Simulation summary

DFT (LDA) run on ZnSnN2 (zinc tin nitride) [R3m, no. 160], (11-20) surface, 3.4 Å thin film finished: valence band maximum below the vacuum level = 5.76 eV
PBE+D3 run on (111) cesium hexaiodostannate double perovskite surface, 13.3 Å thin film finished: electron affinity = 5.41 eV
HSE06+D3(BJ) run on LaGaSc2O6 [R3] finished: calculated largest energy gap near the Fermi level = 6.117 eV, calculated HOMO-LUMO energy gap ΔE_HL = 6.117 eV
DFT (LDA) run on Ag3In3Sn2 [P3m1, no. 156] finished: lattice parameter a = 3.206 angstrom, lattice parameter c = 19.28 angstrom
DFT-PBE run on (001) NiAsSe surface [P213, no. 198], 5.9 Å thin film finished: WF = 4.82 eV
MACE-MPA-0 (machine-learned potential) run on TaNbRu2 [P4/mmm, no. 123] finished: G_H = 65.40 GPa, modulus of elasticity (Hill average) = 177.1 GPa, single-crystal elastic constant C11 = 324.2 GPa, single-crystal elastic constant C12 = 121.6 GPa, single-crystal elastic constant C13 = 142.9 GPa, single-crystal elastic constant C33 = 360.6 GPa
DFT (LDA) run on TaW3S4Se4 [P3m1, no. 156], Nb-on-W substitution (NbW) (site 3 of 3), 1/9 substitution (remark: doubtful: it includes the strain energy of another functional's geometry) finished: substitution energy E_sub = -0.98 eV
DFT (r2SCAN) run on SnCdSeTe [R3m, no. 160], neutral Se vacancy (VSe), relative to the pure elements, supercell of 28 atoms finished: energy of formation = 2.19 eV
PBE+D3(BJ) run on Mg4H2O5 [P-3m1, no. 164], sheet, 2L finished: directionally averaged hole effective mass (harmonic mean) = 0.768 m₀
DFT (r2SCAN) run on Si2CGe [I-42d, no. 122], P-on-Ge substitution (PGe), 1/8 substitution finished: lattice parameter a = 4.977 angstrom, lattice parameter c = 9.508 angstrom, ⟨d⟩ from the doped site to its 4 NNs = 2.325 angstrom, relative change in mean atomic volume = -1.190 %
DFT-PBEsol run on Cu2WP2Cl2, neutral Cl vacancy (VCl) in a sheet, 28 atoms/cell (remark: doubtful) finished: electron affinity = 4.62 eV
DFT (LDA) run on GaAl3As4 [C2/m], Se substituting for As (next to 3 Al and 3 Ga), under -1.2% of biaxial strain in the (11-20) plane, 25% Se finished: DOS within ~0.4 eV of E_F = 0.185 states/eV per atom
DFT-PBEsol run on La3Al11 [Immm, no. 71], Hf-on-La substitution (HfLa) (site 1 of 2), doped with 16.7% hafnium finished: DOS within ~0.4 eV of E_F = 0.413 states/eV per atom
DFT-PBE run on SnO2 (tin dioxide) [I-42d, no. 122] finished: lattice parameter a = 5.835 angstrom, lattice parameter c = 8.135 angstrom, density ρ = 3.614 g cm⁻³, mean NN distance = 1.970 angstrom, shortest nearest-neighbor distance = 1.970 angstrom [experiment: SnO2 (cassiterite, P42/mnm): density = 7 g/cm³ (synthetic)]
PW91 run on (110) B2 ScAg surface [Pm-3m, no. 221], 7.2 Å thin film (remark: doubtful: it includes the strain energy of another functional's geometry) finished: specific surface energy = 1.14 J m-2
SevenNet-0 (machine-learned potential) run on CdMgAl2Ga2O8 [Imm2, no. 44] finished: v_t (polycrystal) = 3.496 km/s, Debye characteristic temperature from elastic data = 527.9 K
EAM (force field) run on Fe14CoPd [Pm-3m, no. 221] finished: bulk elastic modulus = 176 GPa
r²SCAN+rVV10 run on Hg3Zn3TeS2Se3 [P31m, no. 157] finished: Debye characteristic temperature from elastic data = 192.5 K
SevenNet-0 (machine-learned potential) run on Ge3Si [P3m1, no. 156], neutral O in an interstitial position (O_i), Si-rich case, periodic cell with 32 atoms finished: energy of formation = -1.99 eV
optB86b-vdW run on (100) Si3GeSn2 surface [Imm2, no. 44], 8.2-Å-thick slab passivated with hydrogen finished: valence band maximum below the vacuum level = 4.54 eV
MACE-MPA-0 (machine-learned potential) run on YScAl4N6 [Cm, no. 8], C-on-N substitution (CN) (site 2 of 4), 1/18 substitution finished: substitution energy E_sub = 3.40 eV
r²SCAN+rVV10 run on WMoS2Se2 [Pm, no. 6], neutral Mo-on-W antisite defect (MoW) (next to 4 S and 2 Se), relative to the pure elements, supercell of 24 atoms (remark: doubtful: it includes the strain energy of another functional's geometry) finished: energy of formation = -0.35 eV
r²SCAN+SOC run on HfTi2NbN4 [C2/m, no. 12] finished: DOS within ~0.2 eV of E_F = 0.369 states/eV per atom
DFT-PBEsol run on Co2ZrSi2 [I4/mmm, no. 139], Ru-on-Co substitution (RuCo), 1/10 substitution finished: lattice parameter a = 3.737 angstrom, lattice parameter c = 9.581 angstrom, ⟨d⟩ from the doped site to its 4 NNs = 2.292 angstrom, relative change in mean atomic volume = 1.723 %